{"formula": "gas-phase reaction ZnH(CF3) → Zn(CF3) + H", "xc": "CCSD(T)//PBE0-D3(BJ)", "bond dissociation enthalpy at 298 K [kJ/mol]": 339.6}